Calculations on SrHf2O5 [No. 1] with r2SCAN meta-GGA yield a total magnetic moment per atom of 0.00 μB per atom. Calculations on alpha-quartz-type FePO4 [P3121] with r2SCAN+U yield an enthalpy of formation of -2.18 eV atom⁻¹. Experimentally, it has a formation enthalpy of -1267 kJ/mol, or -2.189 eV/atom (α, 298 K). With r2SCAN+rVV10, we obtain for Mg2NiP2 [No. 143] a ρ of 3.20 g/cm^3, a ΔE vs. competing phases of 80 meV/atom, an energy of cohesion of 3.76 eV atom⁻¹ and a DOS(EF) of 0.18 per eV per atom. With r2SCAN+rVV10, we obtain for Sb2B3N3Te2Br2 [No. 150] a ρ of 4.57 g/cm^3, a ΔE vs. competing phases of 23 meV/atom and an energy of cohesion of 4.78 eV atom⁻¹. With r2SCAN meta-GGA, we obtain for CoGe7 [No. 123] an average volume per atom of 17.8 Å3/atom. With r2SCAN meta-GGA, we obtain for the (211) surface of SrO [Pm-3m] (remark: perhaps lowered by a distortion) a surface formation energy of 0.51 J m⁻². With r2SCAN meta-GGA, we obtain for CoPdSi [No. 189] (remark: the magnetic order is undecided) a largest atomic magnetic moment of 1.35 μ_B, a magnetisation μ0M of 0.00 T, a Fermi-level spin polarization magnitude of 0.00 % and an E(lowest non-FM order) − E(FM) of -3 meV per magnetic atom. Calculations on MnFe2Sb3 [No. 193] with r2SCAN meta-GGA yield a ρ of 7.58 g/cm^3, a ΔE vs. competing phases of 97 meV/atom, an energy of cohesion of 3.35 eV atom⁻¹ and a DOS(EF) of 0.63 per eV per atom.